When PtHg₂Zn₃ [#123] is calculated with HISS (remark: without LO-TO splitting), the highest-frequency Γ mode without LO–TO splitting is 173 cm⁻¹.

When AlAgCu2 [P4mm] is calculated with HSE, the theoretical VBM–CBM gap is 0.00 eV.

When Ba₂SH₂ [#164] (pressurized to 4.5 GPa) is calculated with HSE, the theoretical VBM–CBM gap is 3.00 eV.

When HfPb₂GeO₈ [#71] is calculated with r²SCAN, the V/N is 12.5 Å³/atom.